formula	space group	case	method	remark	result
diamond-cubic Ge	Fd-3m	Pd on Ge's site, at the measured lattice, charge -2	r²SCAN	such values missed their lab check; the ground state's spin is unsure; one k-point can split like atoms by about 0.3 eV	initial-state Ge 2p BE shift vs. pristine bulk (2-atom average, 4.0 Å from defect center, 2nd highest value of 3 site types there) -0.53 eV; average Ge 2p BE shift vs. the defect-free crystal in the initial-state approximation (2 atoms 4.0 Å from the defect centre, highest-valued of 3 groups at this distance) -0.35 eV; germanium 2p initial-state chemical shift in binding energy, referenced to the perfect lattice and averaged over the 2 atoms in the lower-valued of 2 distinct sets lying 4.1 Å from the centre of the defect -0.61 eV; initial-state chemical shift of the germanium 2p binding energy, referenced to the perfect lattice, for the atom with the higher value of 2 distinct kinds lying 4.1 Å from the centre of the defect -0.55 eV
hydroxylated α-Al2O3(0001) surface with 15.3 bridging OH groups per nm²	-	band of the bend of OH bonded to two Al (the 3rd highest in wavenumber of 3 such; 2 modes per cell) at the reacting site after the step O-H* + SiPh(OMe)3 → O-SiPh(OMe)2* + MeOH, A_cell = 1.4 nm²	GGA-PBEsol	not checked against measurements; the product may have lower forms; rough, from few k-points	IR intensity per cell summed over both in-plane directions 210 km/mol
InGaZnO4:P (R3m, 11.1% substitution on the Zn site, [P] = 1.4×10²¹ cm⁻³)	-	crystal with separate Ga and Zn layers, neutral dopants in a periodic supercell, undoped r2SCAN lattice parameters, C_s site symmetry, without SOC	TASK on r2SCAN geometries	not checked against measurements; the host is distorted throughout the cell; another form is close in energy, and other methods may prefer it; one dopant per cell can't show mixed charge states	number of free electrons donated by each dopant atom 1
VN	P-6m2	Ti on V's site	optB86b-vdW on r2SCAN geometries	not checked against measurements	defect formation energy of dissolved Ti, chemical potentials fixed by bulk Ti and bulk V -0.27 eV
α-quartz silicon(IV) oxide	-	Ge-vacancy pair (Ge(Si)–V(O)), net magnetization 0 μB (q = 0), 1 μB (q = -1)	HISS	the same atoms are lower as another defect; this method missed its lab check	(1-/0) CTL above the VBM 7.83 eV; (1-/0) CTL below the CBM 1.14 eV
formation of 2 H* from H2* on the Si-terminated (112) facet of tetragonal WSi2 initially covered by 9.6 H adatoms per nm²	-	lateral cell area: 1.24 nm²	harmonic transition-state theory on optB88-vdW//rev-vdW-DF2	the same calculation in rev-vdW-DF2 missed its lab check on clean surfaces' barriers; the layer rearranges into a higher form than its reference, and a lower one may exist	log10(k_rev/s⁻¹) at 300 °C, per site at unit coverages 1.9
amorphous multicomponent oxide with In, Ga and Zn cations in a mole ratio of 2:1:2	-	O atom (bonded to 2 In and 1 Ga; 3.32 Å from the defect) at an O vacancy holding one H (charge +1; as H on metal; the missing O was bonded to 1 In and 3 Zn; nearest metals Zn at 1.9 Å, Zn at 2.3 Å, Zn at 2.5 Å, In at 2.8 Å and Zn at 3.8 Å)	r²SCAN	not checked against measurements; a learned potential made the glass; without the cell's charged background, about 0.2 eV higher per unit of positive charge; with the core hole its sign may differ	ΔE_B(O 1s, initial state) with respect to the pristine-film O average 0.10 eV; ΔE_B(O 1s, initial state) with respect to the same site in the defect-free cell 0.26 eV
hydroxylated m-ZrO2(001) (7.5 bridging OH nm⁻²)	-	reaction O-H* + AlEt3 → O-AlEt2* + C2H6 (first ligand exchange), lateral cell area of 1.07 nm²	rev-vdW-DF2//r2SCAN+rVV10	r2SCAN+rVV10 missed its lab check on barriers; the path ends above the lowest product, and the step's own rise may be far lower	effective energy barrier including the desorption step (largest climb from any state to any later state) 0.28 eV